Calculated properties

tetragonal Ba1 Hf2 O6 Sr1 (#123) was studied in DFT (LDA), where its theoretical smallest valence-to-conduction band gap at the same k-point equals 3.763 eV.

Sn6H16O4P2 (P-1) was studied in rVV10, where its theoretical smallest valence-to-conduction band gap at the same k-point equals 2.117 eV.

Within GW (G0W0 from PBEsol), trigonal Pt2 S3 Se3 Sn1 (#156) (-1.6% biaxial strain parallel to (0001)) is found to have a theoretical smallest valence-to-conduction band gap at the same k-point of 1.695 eV.

cubic Li9 N1 Te3 (#221) was studied in PBE0-1/3, where its theoretical smallest valence-to-conduction band gap at the same k-point equals 3.794 eV.

Within mBEEF, monoclinic As2 Bi1 Ca4 Mg2 Sb1 (#8) is found to have a theoretical smallest valence-to-conduction band gap at the same k-point of 1.353 eV.

Within GW (G0W0 from PBE), half-Heusler YNiBi (F-43m) (+1% biaxial strain in the (001) plane) is found to have a theoretical smallest valence-to-conduction band gap at the same k-point of 0.634 eV.

Within WC, rhombohedral silver aluminum sulfide (AgAlS2) (#166) is found to have a theoretical smallest valence-to-conduction band gap at the same k-point of 2.032 eV. Measurements on AgAlS2 (chalcopyrite, I-42d) find a band gap of 3.13 eV.

Within HSE06+D3, triclinic C10H14MgN4O8 (#2) (+1.5% biaxial strain parallel to (001)) is found to have a theoretical smallest valence-to-conduction band gap at the same k-point of 4.843 eV.

Within DFT (LDA), trigonal Al3 Ga5 Se7 Te1 (#156) (-2.25% biaxial strain parallel to (0001)) is found to have a theoretical smallest valence-to-conduction band gap at the same k-point of 0.415 eV.

monoclinic K2 Nb1 O6 Ta1 (#8) (under uniaxial strain of +2% in the [001] direction, other dimensions fixed) was studied in DFT-HSE06, where its theoretical smallest valence-to-conduction band gap at the same k-point equals 4.081 eV.

Within DFT-r2SCAN, CsMg3ZnSbAs2 (Pmm2) is found to have a theoretical smallest valence-to-conduction band gap at the same k-point of 1.093 eV.

orthorhombic Ge4 Po1 S1 Te2 (#42) (+0.8% biaxial strain parallel to (001)) was studied in DFT-r2SCAN, where its theoretical smallest valence-to-conduction band gap at the same k-point equals 0.355 eV.